First-principles data

At the r²SCAN+rVV10 with HSE06 band edges level, cubic Cu₃NbSe₄(110) with a hexagonal Ti₂GaC(0001) overlayer (remark: this method failed a lab check: a barrier's change between two metals on one substrate) shows a φBn of 0.62 eV and a φBp of 1.53 eV. According to r²SCAN+rVV10 with HSE06 band edges, tetragonal AgGaSe₂(101) with a trigonal Sc₂C(0001) overlayer (remark: this method failed a lab check: a barrier's change between two metals on one substrate) has a φBn of -0.13 eV and a φBp of 1.52 eV.